Computed values

Calculations on a film of cubic ZnS(110) on HfSe3(001), coincidence cell 2 with r²SCAN+rVV10 with HSE06 band edges yield a valence offset (film less substrate) of -1.03 eV and a conduction offset (film less substrate) of 1.54 eV.
With r²SCAN+rVV10 with HSE06 band edges, we obtain for P42/mnm TiO2(101) on R-3m CdCN2(01-12), fit 2 a valence offset (film less substrate) of -0.858 eV and a conduction offset (film less substrate) of -1.08 eV.
With r²SCAN+rVV10 with HSE06 band edges, we obtain for a film of BiOI(001) on ZrSe3(001) a valence offset (film less substrate) of -1.06 eV and a conduction offset (film less substrate) of 0.00869 eV.
With r²SCAN+rVV10 with HSE06 band edges, we obtain for F-43m ZnTe(110) on P4/nmm BaHBr(001) a valence offset (film less substrate) of 0.790 eV and a conduction offset (film less substrate) of -1.26 eV.
With r²SCAN+rVV10 with HSE06 band edges, we obtain for a film of cubic ZnS(110) on TiO2(101) [I4_1/amd] a valence offset (film less substrate) of 2.08 eV and a conduction offset (film less substrate) of 1.89 eV.
Calculations on a film of Mg2Sn(111) on As2Te3(001) with r²SCAN+rVV10 with HSE06 band edges yield a valence offset (film less substrate) of 0.517 eV and a conduction offset (film less substrate) of -0.107 eV.
Calculations on a film of SrF2(111) on RbErS2(0001) with r²SCAN+rVV10 with HSE06 band edges (remark: 4f levels left out) yield a valence offset (film less substrate) of -7.24 eV and a conduction offset (film less substrate) of -1.33 eV.
Calculations on a film of BaSnO3(100) on LaP(100) with r²SCAN+rVV10 with HSE06 band edges yield a valence offset (film less substrate) of -3.00 eV and a conduction offset (film less substrate) of -0.494 eV.
With r²SCAN+rVV10 with HSE06 band edges, we obtain for a film of hexagonal GaN(10-10) on trigonal SiO2(10-10) a valence offset (film less substrate) of 1.84 eV and a conduction offset (film less substrate) of -2.82 eV. Experimentally, the interface of GaN with SiO2 has a valence band offset of 3.2 eV (GaN's edge is the higher, PEALD SiO2, XPS) and a conduction band offset of 3.6 eV (SiO2's edge is the higher, MBE film, in situ XPS/UPS).
Calculations on a film of SrF2(110) on LaSb5O12(10-14) with r²SCAN+rVV10 with HSE06 band edges yield a valence offset (film less substrate) of -2.09 eV and a conduction offset (film less substrate) of 2.28 eV.
With r²SCAN+rVV10 with HSE06 band edges, we obtain for a film of ZnF2(100) on K2S3(110) a valence offset (film less substrate) of -4.25 eV and a conduction offset (film less substrate) of -0.463 eV.
Calculations on a film of GaS(0001) on MoSe2(0001) with r²SCAN+rVV10 with HSE06 band edges yield a valence offset (film less substrate) of -0.757 eV and a conduction offset (film less substrate) of 0.119 eV.
With r²SCAN+rVV10 with HSE06 band edges, we obtain for a film of BaF2(110) on ScTaO4(110), coincidence cell 2 a valence offset (film less substrate) of -2.78 eV and a conduction offset (film less substrate) of 0.265 eV.
With r²SCAN+rVV10 with HSE06 band edges, we obtain for a film of cubic ZnS(110) on Y2MoO6(100) a valence offset (film less substrate) of 1.01 eV and a conduction offset (film less substrate) of 1.08 eV.
Calculations on Fm-3m Li2O(111) on I4/mmm Bi2O2Se(101), fit 3 with r²SCAN+rVV10 with HSE06 band edges yield a valence offset (film less substrate) of -1.06 eV and a conduction offset (film less substrate) of 4.66 eV.
Calculations on a film of NaCl(100) on DyCl3(001) with r²SCAN+rVV10 with HSE06 band edges (remark: 4f levels left out) yield a valence offset (film less substrate) of 1.10 eV and a conduction offset (film less substrate) of 3.00 eV.
With r²SCAN+rVV10 with HSE06 band edges, we obtain for a film of RbF(100) on Bi2SiO5(100) a valence offset (film less substrate) of -1.88 eV and a conduction offset (film less substrate) of 2.12 eV.
With r²SCAN+rVV10 with HSE06 band edges, we obtain for P4/nmm PrOI(001) on Pm-3m SrTiO3(100) (remark: 4f levels left out) a valence offset (film less substrate) of -0.189 eV and a conduction offset (film less substrate) of 0.796 eV.
Calculations on a film of CdCl2(0001) on Ag2BaGeS4(100) with r²SCAN+rVV10 with HSE06 band edges yield a valence offset (film less substrate) of -3.54 eV and a conduction offset (film less substrate) of -0.310 eV.
Calculations on I41/amd CaCrO4(100) on P63mc CdSe(10-10) with r²SCAN+rVV10 with HSE06 band edges yield a valence offset (film less substrate) of -2.49 eV and a conduction offset (film less substrate) of -0.383 eV.
With r²SCAN+rVV10 with HSE06 band edges, we obtain for P4/nmm WO3(001) on I41/a AgTcO4(001) a valence offset (film less substrate) of -0.0224 eV and a conduction offset (film less substrate) of -0.875 eV.
Calculations on a film of t-ZrO2(001) on Ca3WO6(001) with r²SCAN+rVV10 with HSE06 band edges yield a valence offset (film less substrate) of -0.681 eV and a conduction offset (film less substrate) of 0.392 eV.
With r²SCAN+rVV10 with HSE06 band edges, we obtain for a film of SrHCl(001) on InSe(0001) [P6_3/mmc] a valence offset (film less substrate) of -1.27 eV and a conduction offset (film less substrate) of 2.65 eV.
With r²SCAN+rVV10 with HSE06 band edges, we obtain for a film of LiBr(100) on PbS(100) a valence offset (film less substrate) of -2.59 eV and a conduction offset (film less substrate) of 3.10 eV.
With r²SCAN+rVV10 with HSE06 band edges, we obtain for a film of PbTe(100) on RuSi(110), coincidence cell 3 a valence offset (film less substrate) of -0.728 eV and a conduction offset (film less substrate) of -1.04 eV.
Calculations on a film of CaS(100) on Sb2S3(101), coincidence cell 2 with r²SCAN+rVV10 with HSE06 band edges yield a valence offset (film less substrate) of 0.347 eV and a conduction offset (film less substrate) of 1.96 eV.
With r²SCAN+rVV10 with HSE06 band edges, we obtain for Pmc21 AlGaN2(100) [wurtzite (11-20)] on P4/nmm BiOF(001) a valence offset (film less substrate) of 1.68 eV and a conduction offset (film less substrate) of 1.87 eV.
Calculations on a film of SrF2(110) on tetragonal BaTiO3(110), coincidence cell 3 with r²SCAN+rVV10 with HSE06 band edges yield a valence offset (film less substrate) of -3.47 eV and a conduction offset (film less substrate) of 2.32 eV.
Calculations on a film of MgO(100) on OsSb2(101) with r²SCAN+rVV10 with HSE06 band edges yield a valence offset (film less substrate) of -3.15 eV and a conduction offset (film less substrate) of 2.65 eV.
With r²SCAN+rVV10 with HSE06 band edges, we obtain for P-3m1 BaMg2Sb2(10-11) on Imm2 SrSi6N8(100) a valence offset (film less substrate) of 1.88 eV and a conduction offset (film less substrate) of -1.40 eV.
With r²SCAN+rVV10 with HSE06 band edges, we obtain for Pnma MoO3(100) on P63mc CdSe(11-20) a valence offset (film less substrate) of -2.51 eV and a conduction offset (film less substrate) of -0.764 eV.
With r²SCAN+rVV10 with HSE06 band edges, we obtain for F-43m CuCl(110) on Pna21 CdP2(100), fit 3 a valence offset (film less substrate) of -0.247 eV and a conduction offset (film less substrate) of -0.000497 eV.